* Cd1 Mg1 Te2 (space group P-4m2, No. 115), lithium dopant on a cadmium site (Li_Cd), in the growth that favours it most: r2SCAN+rVV10 with HSE06 band edges (remark: further charges may be stable) formation energy for E_F in the middle of the band gap 0.22 eV
* C32H22F10N2O6 (space group P-1), Cl on F's site, site 2i at 0.26 0.74 0.56, in equilibrium with the phases into which the crystal would decompose: r2SCAN+rVV10 with HSE06 band edges formation energy for E_F in the middle of the band gap -0.07 eV
* As1 Ca1 (space group P-62m, No. 189), carbon dopant on an arsenic site (C_As), site 2e at 0 0 0.29, in the growth that favours it most: r2SCAN+rVV10 with HSE06 band edges (remark: further charges may be stable) formation energy for E_F in the middle of the band gap 3.54 eV
* Ba2 Fe3 O8 Y1 (space group P4/mmm, No. 123), (101) facet, top layer half a plane of O, then O and BaFe, from the bulk band edges: r2SCAN+U EA 2.46 eV
* InGaAs2, Fe migration by the interstitial mechanism, ordered zinc-blende, charge +1, unpaired electrons: 3: RPA+ on r2SCAN's orbitals (remark: The search reached its limit of time before it had tried every likely hop, so a lower path is likelier than usual) migration barrier in the (0 0 1) plane 0.36 eV
* Au3 Sb4 Y3 (space group I-43d, No. 220), zirconium dopant on an yttrium site (Zr_Y): r2SCAN with HSE06 band edges (remark: further charges may be stable) (+/0) thermodynamic transition level above the valence band edge 0.96 eV, donor ionization energy (+/0) 0.01 eV
* Eu1 Rh2 (space group Fd-3m, No. 227), (100) facet, top layer half a plane of Rh, then Eu: r2SCAN m_loc of the uppermost Rh sites 0.58 Bohr magnetons, m_loc of the uppermost Eu sites 6.80 Bohr magnetons
* Dy3 Ga1 S6 (space group Cmc2₁, No. 36), (010) facet, top layer 2 S, then S, from the bulk band edges: HSE06 (remark: 4f levels left out) EA 4.53 eV